Calculated properties

Task: estimate the BLYP result for a substitutional Hf impurity at the Ta site in ferroelectric LiTaO3 (space group R3c) (x_Hf = 25%).
Answer: net spin moment of the cell 1 μB and largest spin moment on one atom 0.236 μB